Hg₂Cd₃ (#164) by r²SCAN+rVV10 → magnetization M 0.00 Bohr magnetons per atom
sodium tetrasilicate (Na₂Si₄O₉) (#5) by r²SCAN+rVV10 → magnetization M 0.00 Bohr magnetons per atom
LaPtSi₃ (#107) by r2SCAN → magnetization M 0.00 Bohr magnetons per atom
FeCoP₂ (#31) by r2SCAN → magnetization M 0.00 Bohr magnetons per atom
HfCu₂Si₂ (#63) by r2SCAN → magnetization M 0.00 Bohr magnetons per atom
PtPb₂ (#225) by r2SCAN → magnetization M 0.00 Bohr magnetons per atom
high-temperature LaIr₂Si₂ by r2SCAN → magnetization M 0.00 Bohr magnetons per atom
L21 YCu₂In by PBE → magnetization M 0.00 Bohr magnetons per atom
NaTl₃OBr₂ (#44) by rev-vdW-DF2 → magnetization M 0.00 Bohr magnetons per atom
KAu(IO3)4 (C2) by r2SCAN → magnetization M 0.00 Bohr magnetons per atom
KInClF₃ (#63) by r²SCAN+rVV10 → magnetization M 0.00 Bohr magnetons per atom
Rb2CdSiO4 (I-4) by r2SCAN → magnetization M 0.00 Bohr magnetons per atom
Zr₄NbTe₄ (#87) by r2SCAN → magnetization M 0.00 Bohr magnetons per atom
stillwellite-type calcium borophosphate by r2SCAN → magnetization M 0.00 Bohr magnetons per atom
Sr₂Ce₄Rh₁₁ (#164) by PBE → magnetization M 0.00 Bohr magnetons per atom
β-thulium disilicate by r2SCAN (remark: 4f moments left out) → magnetization M 0.00 Bohr magnetons per atom